DFT results

Compound  Symmetry  Case  Functional  Result
TaV2Si6  C222  -  r2SCAN+SOC  DOS near EF (about ±0.4 eV) 0.379 states/eV per atom
Ag1 Sb1 Te2  P3̄m1, #164  -  r2SCAN+SOC  DOS near EF (about ±0.4 eV) 0.478 states/eV per atom
Ge1 La2 Ni2 Si1  P4mm, #99  Ge_{Si}⁰, 24 atoms/cell  MVS  DOS near EF (about ±0.4 eV) 0.775 states/eV per atom
Ca6TaO8  Fm-3m  -  optB88-vdW  DOS near EF (about ±0.4 eV) 0.313 states/eV per atom
Ge1 Nb2 Ni2 Si1  P4mm, #99  Ti_{Nb} (next to 4 Ge, 4 Nb, 4 Ni and 1 Si), site fraction 1/8  hybrid DFT (HSE06)  DOS near EF (about ±0.4 eV) 0.562 states/eV per atom
ordered Hf₀.₃₇₅Zr₀.₆₂₅N  P1̄, #2  S_{N} (site 2 of 4), site fraction 1/16  DFT (r2SCAN)  DOS near EF (about ±0.4 eV) 0.290 states/eV per atom
Ca1 Co4 La1  F4̄3m, #216  La_{Ca}⁰, 24 atoms/cell  DFT (PBEsol)  DOS near EF (about ±0.4 eV) 1.342 states/eV per atom; spin polarization ratio near the Fermi energy -48.59 %; net magnetic moment of the simulation cell (spin only) 10.15 Bohr magnetons; largest single-site spin moment (m_max) 0.809 Bohr magnetons
Au2 La1 Zn2  I4/mmm, #139  Mg_{Zn}, site fraction 1/10  r2SCAN+SOC  DOS near EF (about ±0.4 eV) 0.531 states/eV per atom
Pd1 Sb1 Zr1  Pnma, #62  Pd_{Zr}⁰, 24 atoms/cell  DFT-LDA  DOS near EF (about ±0.4 eV) 0.487 states/eV per atom
Al1 As1 In3 Sb3  P3m1, #156  -  rev-vdW-DF2  DOS near EF (about ±0.4 eV) 0.068 states/eV per atom
As3 Sc8 Se4  C2/m, #12  -  DFT (PBEsol)  DOS near EF (about ±0.4 eV) 0.462 states/eV per atom; polycrystalline shear modulus in the Voigt-Reuss-Hill approximation 52.51 GPa; E_Hill 130.6 GPa; νH 0.243
Ge3 Si10 Sn1  R3m, #160  In_{Si} (site 7 of 10), site fraction 1/30  r2SCAN+SOC  DOS near EF (about ±0.4 eV) 0.102 states/eV per atom